Computed values

formula	symmetry	system	theory	remark	surface formation energy [J/m2]
Hf4InGaC2	P-6m2, No. 187	(10-10) surface	DFT-PBEsol	-	2.1
TlNbI3Br2Cl	P1	(101) surface	r2SCAN+rVV10	may be polar	0.2
SmNi2P2	I4/mmm, No. 139	(116) surface, NM calculation	DFT-r2SCAN	-	1.2
Pb3Sb4O9	R3, No. 146	(3-1-21) surface	DFT-r2SCAN	-	0.2
CaAg2Si2	I4/mmm, No. 139	(101) surface	DFT-r2SCAN	-	1.1
Ag2CuTaS4	P-42m	(001) surface	DFT-r2SCAN	-	0.4
LiBiSe2	Fd-3m	(210) surface	r2SCAN+rVV10	-	0.5
Si3(BO3)4	I-43d, No. 220	(110) surface	DFT-r2SCAN	-	0.8